Simulation summary

Ni substituting for Mg in MgVO3 [Cmcm] (1 in 6) was studied in HSE, where its computed largest spacing between adjacent energy levels near the Fermi level equals 3.541 eV, its computed HOMO-LUMO energy gap ΔEHL equals 3.541 eV, its total spin magnetic moment of the cell equals 8 μB and its maximum atom-resolved spin moment equals 1.728 μB.

Within HSE, a Cd dopant on an In site in In1 La3 O6 [Cmc21] (site fraction 1/4) is found to have a computed largest spacing between adjacent energy levels near the Fermi level of 2.230 eV, a computed HOMO-LUMO energy gap ΔEHL of 2.007 eV, a total spin magnetic moment of the cell of 1 μB and a maximum atom-resolved spin moment of 0.628 μB.

Within LDA, α-GeSe is found to have a computed largest spacing between adjacent energy levels near the Fermi level of 0.391 eV and a computed HOMO-LUMO energy gap ΔEHL of 0.391 eV. When it is measured, the band gap is 1.16 eV (orthorhombic).

A neutral Cs vacancy defect (site 1 of 2) in Cs1 F3 Ni1 [R3m] (30-atom host supercell) was studied in DD-r²SCANH (remark: doubtful), where its computed largest spacing between adjacent energy levels near the Fermi level equals 4.882 eV.

The neutral H interstitial in Cd4 Ge1 O8 Sn1 [C2/m] (28-atom host supercell) was studied in HSE, where its computed largest spacing between adjacent energy levels near the Fermi level equals 1.473 eV and its computed HOMO-LUMO energy gap ΔEHL equals 0.000 eV.

Within HSE, a Mo dopant on a Sr site (12-fold site) in Ruddlesden–Popper Sr3Ti2O7 (site fraction 1/12) is found to have a computed largest spacing between adjacent energy levels near the Fermi level of 2.135 eV, a computed HOMO-LUMO energy gap ΔEHL of 1.070 eV, a total spin magnetic moment of the cell of 4 μB and a maximum atom-resolved spin moment of 2.781 μB. Experiment gives undoped Sr3Ti2O7 (layered perovskite, I4/mmm) a band gap of 3.2 eV.

A Cl dopant on a Se site (site 2 of 2) in Ga5 In1 S4 Se2 [Cm] (site fraction 1/6) was studied in r²SCAN+D4, where its computed largest spacing between adjacent energy levels near the Fermi level equals 1.127 eV and its computed HOMO-LUMO energy gap ΔEHL equals 0.000 eV.

Within HSE, a Hf dopant on a Ti site in O8 Si2 Ti1 Zr1 [Cm] (site fraction 1/4) is found to have a computed largest spacing between adjacent energy levels near the Fermi level of 4.761 eV and a computed HOMO-LUMO energy gap ΔEHL of 4.761 eV.

A neutral Al-on-Ta antisite (site 2 of 2) in Al1 La1 O8 Ta2 [Cm] (24-atom host supercell) was studied in r²SCAN, where its computed largest spacing between adjacent energy levels near the Fermi level equals 3.130 eV and its computed HOMO-LUMO energy gap ΔEHL equals 0.789 eV.

Within HSE, a neutral N vacancy defect (next to 3 Al, 2 Sc and 1 Y) in Al2 N4 Sc1 Y1 [C2/m] (32-atom host supercell) is found to have a computed largest spacing between adjacent energy levels near the Fermi level of 0.838 eV and a computed HOMO-LUMO energy gap ΔEHL of 0.000 eV.

Within HSE, B substituting for Zn in CdHg2ZnTe4 [P-42m] (1 in 4) is found to have a computed largest spacing between adjacent energy levels near the Fermi level of 0.619 eV and a computed HOMO-LUMO energy gap ΔEHL of 0.000 eV.

Within HSE, a Sb dopant on a Se site in O5 Pd1 Se2 [C2/c] (site fraction 1/8) is found to have a computed largest spacing between adjacent energy levels near the Fermi level of 1.682 eV, a computed HOMO-LUMO energy gap ΔEHL of 0.896 eV, a total spin magnetic moment of the cell of 1 μB and a maximum atom-resolved spin moment of 0.394 μB.

Within sX-LDA, a C dopant on a N site (site 3 of 4) in In2 N8 Sc3 Y3 [R-3m] (site fraction 1/24) (remark: doubtful) is found to have a computed largest spacing between adjacent energy levels near the Fermi level of 0.534 eV.

Within r²SCAN, InGa4AlP6 [Pmm2] is found to have a computed largest spacing between adjacent energy levels near the Fermi level of 1.784 eV and a computed HOMO-LUMO energy gap ΔEHL of 1.784 eV.

Hg2 Mo2 O7 [P2/c] was studied in r²SCAN, where its computed largest spacing between adjacent energy levels near the Fermi level equals 2.515 eV and its computed HOMO-LUMO energy gap ΔEHL equals 2.515 eV.

Mg1 O8 Zn7 [I-4m2] was studied in r²SCAN, where its computed largest spacing between adjacent energy levels near the Fermi level equals 1.412 eV and its computed HOMO-LUMO energy gap ΔEHL equals 1.412 eV.